Computed values

DD-PBE0 on HSE06 geometries gives a vacancy on the oxygen sublattice in zircon-type ZrSiO4 (q = -1, S = 1/2, approximate Cs symmetry) a total oxygen spin population of 0.22 electrons, a total silicon spin population of 0.04 electrons and a total zirconium spin population of 0.74 electrons.
DD-PBE0 on HSE06 geometries gives a vacancy on the titanium sublattice in anatase (TiO2) (charge state 0, total spin 1, approximate point group C1) (remark: the state is in doubt) a total oxygen spin population of 1.99 electrons and a total titanium spin population of 0.01 electrons.
r2SCAN on HSE06 geometries predicts that a defect pair of a vacancy on the oxygen sublattice and a vacancy on the titanium sublattice in tetragonal TiSrO3 (I4/mcm) (defect charge -1, electron spin 1/2, O lattice site with 4 O–Sr and 2 O–Ti distances averaging 2.49 Å overall, symmetry approx. C1) (remark: this charge is never the stable one; some of the distortion may be the host's own) has a total oxygen spin population of 1.05 electrons, a total strontium spin population of -0.01 electrons and a total titanium spin population of -0.04 electrons.
r2SCAN on HSE06 geometries gives titanium replacing tin in rutile SnO2 (charge state +1, total spin 1/2, approximate point group C2v) a total oxygen spin population of 1.05 electrons, a total tin spin population of -0.03 electrons and a total titanium spin population of -0.02 electrons.
HSE06 hybrid DFT predicts that a defect pair of a vacancy on the oxygen sublattice and a vacancy on the silicon sublattice in alpha-quartz SiO2 (+1 charge state, S = 1/2, symmetry close to C1) (remark: this charge is never the stable one) has a total oxygen spin population of 1.00 electrons and a total silicon spin population of 0.00 electrons.
r2SCAN on HSE06 geometries gives phosphorus replacing oxygen in wurtzite ZnO (0 charge state, S = 1/2, symmetry close to C1) a total oxygen spin population of 0.30 electrons, a total phosphorus spin population of 0.50 electrons and a total zinc spin population of 0.20 electrons.
HSE06 hybrid DFT predicts that a vacancy on the oxygen sublattice in cubic Y2O3 (+1 charge state, S = 1/2, symmetry close to C1) has a total oxygen spin population of 0.26 electrons and a total yttrium spin population of 0.74 electrons.